First-principles data

r2SCAN+rVV10 gives the etch step (*Ge)(*GeH)2Ge• + ClF3(g) → (*Ge)(*GeH)2GeF + ClF2(g) (the dangling bond taking F from ClF3) on H-covered Ge(110) with one adatom bound to each topmost Ge (1.36 nm² slab model) (remark: its k-points omit Γ, so the gap may be too wide) a computed HOMO–LUMO gap of the thin slab before the step, including surface states of 0.81 eV.

DFT (r2SCAN) gives In interstitial migration in cubic cobalt disilicide (space group Fm-3m) a QTAIM charge of In in the ground-state configuration of 0.52 e, a μ(In) in the lowest-energy state of 0 Bohr magnetons, a defect-induced volume change upon relaxation, lowest-energy state of 21.5 Å^3, a shortest In-Co distance in the lowest-energy state of 2.44 angstrom and a shortest In-Si distance in the lowest-energy state of 2.51 angstrom.

hybrid DFT (HSE06) predicts that the C_Si–H complex near the interface between SiO2 and the polar faces of 4H-SiC (6.4 Å deep in 4H-SiC, interface 2, C-face (000-1) 4H-SiC/SiO2) (remark: one site in one model; the passivant doesn't stay bonded at the defect; this method missed its lab check) has an isotropic C-13 hyperfine coupling of the atom with the largest spin density, charge state 0 of 103.9 MHz.

HSE06 (partly with r2SCAN force constants) + T-matrix and Boltzmann transport gives substitutional Nb on the Si site (NbSi) in 4H-silicon carbide (1×10²⁰ neutral defects per cm³ on Si k sites of the 4H polytype, 1 unpaired electron each) (remark: the same calculation in r2SCAN missed its lab check; leaves out scattering by the defect's spin or reorientation; rough, as its electronic state depends on the k-points; the force constants are rough) an average phonon-defect scattering rate at 2 THz due to the mass difference only of 0.46 ns⁻¹, an average phonon-defect scattering rate at 3 THz due to the mass difference only of 3.1 ns⁻¹, an average phonon-defect scattering rate at 4 THz due to the mass difference only of 16 ns⁻¹, an average phonon-defect scattering rate at 6 THz due to the mass difference only of 300 ns⁻¹, an average phonon-defect scattering rate at 8 THz due to the mass difference only of 94 ns⁻¹ and an average phonon-defect scattering rate at 12 THz due to the mass difference only of 60 ns⁻¹.

rev-vdW-DF2//r2SCAN+rVV10 predicts that a neutral Se atom on As's site in clean InAs (110) (lateral cell area of 1.57 nm²) (remark: r2SCAN+rVV10 missed its lab check; may include the trapping of the dopant's carrier) has a segregation energy from the 6th layer to the outermost layer, negative when segregation is favoured of -0.37 eV, an E_seg (layer 6 → layer 2), negative if favorable of -0.02 eV, an energy change on moving the atom from the sixth layer to the third layer of 0.09 eV and an energy change on moving the atom from the sixth to the fourth layer of 0.00 eV.

hybrid DFT (HSE06) predicts that Ta-for-S substitution in a freestanding 2H-phase MoS2 monolayer (remark: a lower bound, as the guest's own compounds aren't counted; not checked against measurements) has a formation energy at q = 0 under molybdenum-rich conditions with body-centered cubic tantalum as the Ta source of 3.31 eV and a formation energy at q = 0 under sulfur-rich conditions with body-centered cubic tantalum as the Ta source of 4.77 eV.

RPBE ΔSCF on r2SCAN+rVV10 geometries predicts that a Si atom (in C6H14NSi; bonded to N, and to 4 Ta of the surface) of reacted SiH3(NiPr2) (split into C6H14NSi (on Ta) and 3 × H (on Ta)) on Ta(110) (clean surface) (0.81 nm⁻² coverage) (remark: its lab check passed, but had no case like this; other products may be lower) has a Si 2p3/2 binding energy (referenced to the Fermi level, calibrated to one measured line) of 98.61 eV.

LAK on r2SCAN geometries gives a metal with a share of the trapped electrons at an O vacancy (charge 0) in a-In–Ga–Zn–O with cation ratio In:Ga:Zn = 2:1:3 (remark: such values missed their lab check; a learned potential made the glass; some sites may ionize in a larger cell; some sites include a lasting rearrangement of the glass) an absolute ⁶⁷Zn C_Q (mean of 7 sites where that metal is Zn) of 24.5 MHz, a lowest absolute value of C_Q(⁶⁷Zn) across 7 Zn-occupied sites of 9.0 MHz, a highest absolute value of C_Q(⁶⁷Zn) across 7 Zn-occupied sites of 45.3 MHz and a 1σ scatter of absolute ⁶⁷Zn C_Q values over 7 sites occupied by Zn of 12.7 MHz.

harmonic transition-state theory on optB88-vdW//rev-vdW-DF2 predicts that the reaction Zr(Cp)* + H* → Zr* + CpH* on Al-terminated D023-ZrAl3(110) (remark: the same calculation in rev-vdW-DF2 missed its lab check on barriers; a lower minimum lies just before the saddle; only an estimate, as no saddle converged) has a log10 of the site-normalized forward rate constant in s⁻¹ at unit coverages, 200 °C of -24.8, a log10 of the site-normalized forward rate constant in s⁻¹ at unit coverages, 300 °C of -18.2 and a log10 of the site-normalized forward rate constant in s⁻¹ at unit coverages, 400 °C of -13.5.

ωB97M-V//ωB97X-D3(BJ) predicts that the gas-phase dissociation SbMe2(OSiMe3)⁺ → SbMe(OSiMe3) + CH3⁺ (remark: not checked against measurements) has an E_diss at 0 K of 4.27 eV.

DD-PBE0 on HSE06 geometries gives substitutional Sn on the Hf site complexed with substitutional Ti on the Hf site (SnHf–TiHf) in monoclinic hafnia (charge +1, spin 1/2, about C1 symmetry, nucleus: Ti with 7 O at 1.89 to 2.24 Å, part of the defect, 2.06 Å from the atom with the most spin) (remark: not checked against measurements) a CQ(⁴⁷Ti) of 10.2 MHz.

TASK gives the oxygen vacancy near the interface between amorphous Al2O3 and SnO(001) (at a depth of 2.6 Å in amorphous Al2O3 from interface 2, 3-fold coordinated by Al) (remark: one site in one model; a metastable level in HSE06; a lower structure may be missing; the same calculation in HSE06 missed its lab check) a thermodynamic charge transition level ε(+2/+1) referenced to the SnO valence band maximum of 0.12 eV.

DLPNO-CCSD(T)/CBS//B3LYP-D4 plus ωB97M-V/SMD solvation gives the wet-chemical oxidation of silicon by an aqueous HCl/H2O2 mixture as modeled at the Si-Si bond of the SiH2(OH)-SiH3 cluster (extra explicit H2O: 3, etchant: 1 M and preassociated, oxidation: multistep) (remark: this method missed its lab check; the change with temperature is unreliable) a log10 k (Eyring, per bond, k in s⁻¹, 80 °C, 1 M preassociated etchant) of -1.8.

RPBE//rev-vdW-DF2 predicts that the reaction Mo(N(CH3)2)* + H* → Mo* + HN(CH3)2* on Mo/Si-terminated tetragonal MoSi2(110) (remark: this method puts whole depositions too far uphill) has a reaction energy for separately adsorbed reactants and products of 0.49 eV.

RPBE ΔSCF on r2SCAN+rVV10 geometries gives a C atom (bonded to 3 H and N; one of 8 alike) of intact adsorbed Zr(NMe2)4 on Rh(111) (clean surface) (1.01 nm⁻² coverage) (remark: not checked against measurements) a core-level C 1s binding-energy shift (relative to C bonded to 3 H and N in gaseous Zr(NMe2)4, a mean over 8 such atoms, after adding the adsorbate-free surface's work function) of -0.52 eV.

DFT (r2SCAN) predicts that a (V_O + 2H) defect near the interface of HfO2 with the GaN(0001) substrate (depth 0.8 Å in a-HfO2 from interface 1 with the Ga face (0001) of GaN) (remark: one site in one model; one charge is only metastable; the passivant doesn't stay bonded at the defect; includes a wider rearrangement of the stack; the same calculation in HSE06 missed its lab check) has a thermodynamic charge transition level ε(+3/+2) referenced to the GaN valence band maximum of -0.04 eV.

LAK on r2SCAN geometries gives an O atom (bonded to 1 In and 2 Zn; to 2 In and 2 Zn without the defect; 1.66 Å from the defect) at interstitial H (charge +1; as a hydroxyl; nearest metals Zn at 2.3 Å, Zn at 2.5 Å, In at 2.8 Å, In at 2.8 Å and In at 3.0 Å) in amorphous indium-zinc oxide (1:3 In:Zn) (remark: such values missed their lab check; a learned potential made the glass; includes a lasting rearrangement of the glass) an electric quadrupole coupling constant C_Q of the O-17 nucleus of 3.68 MHz.

rev-vdW-DF2 predicts that the reaction cyclo[CCCHCHCH]* → CHCHCHCC* on Al/Cu-terminated η2-CuAl(001) (axes b < c < a) has a TS bond distance of the cleaving C–C bond of 2.27 angstrom, a transition-state imaginary-mode wavenumber with immobile slab atoms, sign dropped of 341 cm⁻¹, a q_Bader(ads) at the TS of -2.27 e and a zero-point energy correction to the forward activation energy of -0.10 eV.

HISS predicts that a-In-Ga-Zn-O (In:Ga:Zn = 2:2:1) containing an F_i defect (site where it relaxes to a fluoride ion in the -1 charge state, d(F–Zn) = 2.00 Å, d(F–In) = 2.20, 2.47 Å, EF = EC, μ_F = ½E(F2)) (remark: a learned potential made the glass; not checked against measurements; one site in one model; includes a lasting rearrangement of the glass) has a formation energy in charge state -1 of -3.73 eV.

r2SCAN on HSE06 geometries predicts that substitutional F on the O site complexed with substitutional Zr on the La site (FO–ZrLa) in hexagonal lanthana (charge -1, spin 1/2, on the O site with 6 La at a mean 2.73 Å, about C1 symmetry, nucleus: La with 7 O at 2.31 to 2.74 Å, 3.85 Å from the atom with the most spin) (remark: the cell is far too small for this state) has a N↑ − N↓ in the atom's Voronoi cell of 0.005 electrons.

DLPNO-CCSD(T)/CBS//B3LYP-D4 plus ωB97M-V/SMD solvation with no outer waters predicts that the aqueous equilibrium [Pd(SO4)(H2O)3] + SO4²⁻ ⇌ [Pd(SO4)2(H2O)2]²⁻ + H2O (ligand, in any protonation state: sulfate) (remark: the same calculation in ωB97M-V/SMD missed its lab check; the method's mean absolute error on like measurements is 9.5 log units) has a common logarithm of the equilibrium binding constant at 25 °C of 10.0.

HSE06 on r2SCAN+rVV10 geometries predicts that lithium and silicon co-doped zinc blende GaN, 4.17 at.% Li and 8.33 at.% Si on the cation sublattice (fully relaxed, single Ga42Si4Li2N48 SQS) (remark: not checked against measurements) has a valence-band maximum relative to that of the wurtzite phase, aligned at the anions of 0.06 eV and a shift of the conduction band minimum from its wurtzite-phase value, referenced to the anions of -0.21 eV.

DFT (PBEsol) predicts that the band of the O-H stretch of weakly hydrogen-bonded OH bonded to Si (2 modes per cell) at the reacting site before the step O-HfCl3* + N2H4 → O-HfCl2(NHNH2)* + HCl (earlier: HfCl4 binds at O-H and loses Cl as HCl) on (101) surface of α-cristobalite SiO2 with 4.9 Q³ silanols/nm² (A_cell = 1.6 nm²) (remark: such values missed their lab check in r2SCAN+rVV10) has an intensity-weighted band center in the harmonic approximation of 3598 cm⁻¹.

harmonic transition-state theory on RPBE//rev-vdW-DF2 predicts that the reaction Al(dmap)I2* → AlI2* + dmap* on Al/Cu-terminated θ-CuAl2(101) (dmap: 1-dimethylamino-2-propoxide) (remark: an earlier saddle may be higher) has a log10 of the reverse rate coefficient in s⁻¹ per surface site at 300 °C, for unit coverages of the reacting species of 7.0 and a log10 of the reactive uptake coefficient per gas-surface collision at T = 300 °C of -12.3.